In4Ga4P3As5 in P3m1, #156, S_{P} (next to 3 Ga and 1 In), 1 out of 9 by DFT-PBEsol (remark: doubtful) -> net spin moment of the cell 0.247 μB, largest spin moment on one atom 0.016 μB
Ga8N7P in Cm, #8, neutral V_{Ga} (site 3 of 6), 32-site supercell by DFT-r2SCAN (remark: doubtful) -> net spin moment of the cell 0.125 μB, largest spin moment on one atom 0.008 μB
orthorhombic silver gallium sulfide, Cl_{S} (site 2 of 2), 1 out of 16 by DFT (LDA) -> net spin moment of the cell 0.926 μB, largest spin moment on one atom 0.424 μB
RbBrCl2 in R-3m, neutral Cl vacancy, 48-atom cell by WC -> net spin moment of the cell 1 μB, largest spin moment on one atom 0.558 μB